Simulation summary

PBEsol ΔSCF on r2SCAN+rVV10 geometries run on fluorinated monoclinic HfO2(001), with 7.6 bridging F per nm², F atom (bonded to C; one of 3 alike) of intact adsorbed CF4, coverage 0.95 per nm² (remark: its lab check passed, but had no case like this; one of several forms of this termination; the surface is metastable, as it has a lower form) finished: core-level F 1s binding energy (from the vacuum level of the adsorbate-free surface, calibrated to one measured line) = 695.00 eV